optB86b-vdW predicts that Zr<sub>5</sub>Sc<sub>3</sub>Pb<sub>8</sub> in Cm, no. 8 (remark: doubtful: it includes the strain energy of another functional's geometry) has an enthalpy of formation of -0.2 eV per atom.
r2SCAN predicts that Cu<sub>4</sub>ZnHgSn<sub>2</sub>Se<sub>6</sub>Te<sub>2</sub> in Cm, no. 8 has an enthalpy of formation of -0.3 eV per atom.
HSE06 gives Fe<sub>5</sub>Al<sub>3</sub> in Cmmm, no. 65 (remark: doubtful: it includes the strain energy of another functional's geometry) an enthalpy of formation of 0.0 eV per atom.
HSE06 gives TaCu in P4/nmm (remark: doubtful: it includes the strain energy of another functional's geometry) an enthalpy of formation of 0.1 eV per atom.
SevenNet-0 (machine-learned potential) predicts that Cu3In2 in P-3m1 has an enthalpy of formation of 0.0 eV per atom.
rVV10 gives CoSeBr in Pmmn, no. 59 an enthalpy of formation of -0.4 eV per atom.
vdW-DF2 gives BaCa<sub>3</sub>La<sub>2</sub>N<sub>4</sub> in Pm, no. 6 an enthalpy of formation of -1.1 eV per atom.
HSE06 gives silver aluminium telluride (AgAlTe<sub>2</sub>) in P2<sub>1</sub>/c, no. 14 an enthalpy of formation of -0.4 eV per atom.
OFR2 predicts that LaYFe<sub>2</sub>CSi<sub>2</sub> in Cm, no. 8 (remark: doubtful: it includes the strain energy of another functional's geometry) has an enthalpy of formation of -0.7 eV per atom.
LDA predicts that CsNaMgO<sub>2</sub> in C2/c, no. 15 (remark: doubtful: it includes the strain energy of another functional's geometry) has an enthalpy of formation of -2.0 eV per atom.
PET-OMat-S (machine-learned potential) gives V2NiRu7Si6 in Fmm2 an enthalpy of formation of -0.5 eV per atom.
PBEsol predicts that Fe<sub>12</sub>Pd<sub>3</sub>Pt in Im-3m, no. 229 has an enthalpy of formation of 0.1 eV per atom.
rSCAN predicts that TaSi<sub>6</sub>C<sub>7</sub> in R3m, no. 160 (remark: doubtful: it includes the strain energy of another functional's geometry) has an enthalpy of formation of -0.2 eV per atom.
r2SCAN+rVV10 gives NiAs-type barium monoxide an enthalpy of formation of -2.8 eV per atom. Experimentally, BaO (cubic, Fm-3m) has a formation enthalpy of -548.1 kJ/mol (298 K).
PBEsol predicts that CsI<sub>4</sub> in P2<sub>1</sub>/c, no. 14 has an enthalpy of formation of -0.9 eV per atom.
LAK predicts that Ca<sub>3</sub>PBr<sub>2</sub>Cl in P4/mmm, no. 123 has an enthalpy of formation of -2.2 eV per atom.
r2SCAN+rVV10 predicts that NiAuSn<sub>2</sub> in Pmmn, no. 59 has an enthalpy of formation of -0.1 eV per atom.
r2SCAN+rVV10 predicts that Si8SeS3 in Cm has an enthalpy of formation of -0.3 eV per atom.
r2SCAN gives MgY<sub>8</sub>S<sub>4</sub> in I4/m, no. 87 (remark: doubtful: it includes the strain energy of another functional's geometry) an enthalpy of formation of -1.4 eV per atom.
PBEsol gives In<sub>3</sub>AlSbAs<sub>3</sub> in Amm2, no. 38 an enthalpy of formation of -0.2 eV per atom.
MACE-MPA-0 (machine-learned potential) gives Ti2Ni2AlBi intermetallic in #122 an enthalpy of formation of -0.4 eV per atom.
r2SCAN+SOC gives Bi<sub>2</sub>AsS<sub>2</sub> in C2/m, no. 12 (remark: doubtful: it includes the strain energy of another functional's geometry) an enthalpy of formation of -0.2 eV per atom.
PBEsol predicts that CePdAl3 in I4mm has an enthalpy of formation of -0.6 eV per atom.
r2SCAN gives AlGa<sub>3</sub>Bi<sub>4</sub>S<sub>8</sub> in P-1, no. 2 (remark: doubtful: it includes the strain energy of another functional's geometry) an enthalpy of formation of -0.6 eV per atom.
LDA predicts that CoPd2Ni in R3m (remark: doubtful: it includes the strain energy of another functional's geometry) has an enthalpy of formation of 0.1 eV per atom.
r2SCAN+D3(BJ) gives Ti<sub>2</sub>SnPtSe<sub>8</sub> in C2/m, no. 12 an enthalpy of formation of -0.8 eV per atom.
r2SCAN predicts that Sc<sub>2</sub>SiTe in R-3m, no. 166 has an enthalpy of formation of -1.1 eV per atom.
PBEsol gives InMnF<sub>3</sub> in Ama2, no. 40 (remark: not the ground state; doubtful: it relaxed to a cell whose proportions differ from the given one's by over 8%) an enthalpy of formation of -1.9 eV per atom.
r2SCAN+rVV10 predicts that HfNiGe in Pnma, no. 62 (remark: doubtful: it includes the strain energy of another functional's geometry) has an enthalpy of formation of -0.8 eV per atom.
r2SCAN gives Ru<sub>4</sub>IrPtNi<sub>2</sub>Al<sub>8</sub> in Fmm2, no. 42 an enthalpy of formation of -0.9 eV per atom.
LDA predicts that Nb<sub>2</sub>TiSnS<sub>4</sub>Se<sub>4</sub> in C2/m, no. 12 has an enthalpy of formation of -0.9 eV per atom.
HSE06 gives YMnC<sub>2</sub> in P6<sub>3</sub>/mmc, no. 194 (remark: doubtful: it includes the strain energy of another functional's geometry) an enthalpy of formation of -0.1 eV per atom.